1. m-HfO$_2$, Nb dopant on a Hf site adjacent to the O self-interstitial, charge -2, spin 1/2, about C1 symmetry, nucleus: Hf with 7 O at 2.03 to 2.33 Å, 3.41 Å from the atom with the most spin: DD-PBE0 on HSE06 geometries (remark: hardly checked against measurements for such a metal; the isotropic part lacks core polarization) isotropic ¹⁷⁷Hf hyperfine coupling a 9.93 MHz, axial ¹⁷⁷Hf hyperfine coupling b (A∥ = a + 2b) 0.38 MHz
2. the reaction CH3N(CH3)CH2CH* → N(CH3)2* + CH2CH* on Ni/Si-terminated NiSi(010) (axes b < a < c): r²SCAN+rVV10//rev-vdW-DF2 (remark: not checked against measurements) reaction energy (each species adsorbed separately) -0.57 eV
3. amorphous gallium zinc oxide with an atomic Ga:Zn ratio of 1:2, O atom (bonded to 1 Ga and 2 Zn; to 1 Ga and 3 Zn without the defect; 3.20 Å from the defect) at interstitial H (charge +1; as a hydroxyl; nearest metals Ga at 2.4 Å, Zn at 2.5 Å, Zn at 2.5 Å, Zn at 2.7 Å and Zn at 2.7 Å): LAK on r²SCAN geometries (remark: such values missed their lab check; a learned potential made the glass; includes a lasting rearrangement of the glass) quadrupole coupling C_Q of ¹⁷O 3.38 MHz
4. α-In$_2$Se$_3$-type In$_2$S$_2$Se QL, atomic order S-In-S-In-Se (bottom first), the polar form is the one with its fourfold metal below, in a form with the polarity reversed, on its own relaxed lattice: DFT (PBEsol) (remark: not checked against measurements) energy relative to the polar form 0.08 meV per 5-atom cell
5. rhombohedral Bi$_2$Te$_3$, B dopant on a Te site, on the 6c site with 3 Bi + 2 Te neighbours at a mean 3.36 Å, in the growth that favours it most, with chemical potentials relative to the elements of 0 eV for B and -0.45 eV for Te: r²SCAN+rVV10 with HSE06 band edges (remark: not checked against measurements) formation energy with Fermi level at valence band top (charge +4) 2.12 eV
6. adsorbed CH$_2$C(O)CHC(CH$_2$)O on Al/Ru-terminated RuAl(110): optB88-vdW//rev-vdW-DF2 (remark: the same calculation in rev-vdW-DF2 missed its lab check) formation energy (against CH4(g), H2O(g) and H2(g)) 4.28 eV
7. V_O defect in the interface region of HfSiO$_4$ on Si(001), 0.9 Å into the amorphous HfSiO4 from interface 1, the upper (001) face of Si against HfSiO4, total charge 0, reaction: Si-Si + H2 → Si-H + H-Si: r²SCAN+rVV10 (remark: one path at one site in one model; not checked against measurements) energy of the initial state relative to the neutral site alone and H2 in the gas 0.12 eV, energy of the transition state relative to the neutral site alone and H2 in the gas 1.56 eV, energy of the final state relative to the neutral site alone and H2 in the gas -0.41 eV
8. rhombohedral InGaZnO$_4$ (R3m) with Re substituting for 11.1% of the In (1.4×10²¹ dopants per cm³), crystal with Ga and Zn in separate layers, periodic array of neutral dopants, at the undoped r2SCAN lattice, no spin-orbit coupling: TASK on r²SCAN geometries (remark: the same calculation in HSE06 missed its lab check) optical effective mass along c (undoped host with as many electrons in rigid bands) 0.557 m_e, optical effective mass perpendicular to c (undoped host with as many electrons in rigid bands) 0.444 m_e
9. gaseous GaMe2(NiPr2), name: (diisopropylamido)dimethylgallium: G0W0@ωB97X-D3(BJ)//ωB97X-D3(BJ) (remark: not checked against measurements) binding energy of occupied level 2 (counted from the highest, with levels of like energy grouped) 9.8 eV, binding energy of occupied level 3 (counted from the highest, with levels of like energy grouped) 10.2 eV, binding energy of occupied level 4 (counted from the highest, with levels of like energy grouped) 11.6 eV, binding energy of occupied level 5 (counted from the highest, with levels of like energy grouped) 12.0 eV, binding energy of occupied level 6 (counted from the highest, with levels of like energy grouped) 12.5 eV, binding energy of occupied level 7 (counted from the highest, with levels of like energy grouped) 13.5 eV
10. Zr monomer on W(100): r²SCAN+rVV10 (remark: this method missed its lab check on metal adatoms; the program warned about an electronic state; the slab's magnetism may be an artefact) adsorption energy from the free atom (negative if bound) -6.783 eV
11. H_i near the HfO$_2$/GaN(0001) interface, 3.9 Å into the amorphous HfO2 from interface 1, the Ga face, (0001), of GaN against HfO2, bonded to 1 O at charge +1, bonded to 3 Hf at charge -1, Fermi level at the VBM of GaN, against H2 molecules: HISS (remark: one site in one model; its depth differs with its charge; not checked against measurements) formation energy (charge -1) 3.08 eV
12. Cu (space group Fm-3m), V-N pair (V on Cu's site and interstitial N), 108-site supercell, 1.76 Å apart, sharing 4 host neighbours, N beside 5 Cu: r2SCAN meta-GGA magnetic moment of V 1.10 μB, magnetic moment of N 0.08 μB
13. C1 Ta1 (space group Fm$\bar{3}$m), Bi diffusing by the vacancy mechanism, on C's site, paired with a vacancy of C: r2SCAN meta-GGA (remark: not checked against measurements; activation energies built on it missed their lab check) migration barrier (in all three dimensions) 4.00 eV, top of the highest hop in which the guest moves (above the lowest guest-vacancy pair) 3.80 eV
14. gas-phase silylation reaction Ti(CH$_3$)Cl$_3$ + SiH$_2$Cl$_2$ → Ti(SiHCl$_2$)Cl$_3$ + CH$_4$: r²SCAN-D4//ωB97X-D3(BJ) (remark: not checked against measurements) activation enthalpy at 298 K (from separated reactants, singlet path) 97.4 kJ/mol
15. cubic BAs, C dopant on an As site adjacent to the H interstitial, charge -1, C3v symmetry: PBEsol at r²SCAN's lattice (remark: further local modes may be missing) bond length H-B (at the defect, 64-site cell, one k-point) 1.276 Å, mean distance from C to 3 B neighbours (for the defect's C, 64-site cell, one k-point) 1.642 Å
16. polar orthorhombic (Pca21) HfO2 with Al on 3.12% of the cation sites, Y on 3.12% of the cation sites and compensating vacancies on 1.56% of the O sites, stress-free, one quasi-random Hf30AlYO63 cell: DFT (PBEsol) mean static permittivity (at fixed strain) 22.4, static permittivity along the long axis a (at fixed strain) 19.4, static permittivity along b (at fixed strain) 24.4, static permittivity along the polar axis c (at fixed strain) 23.3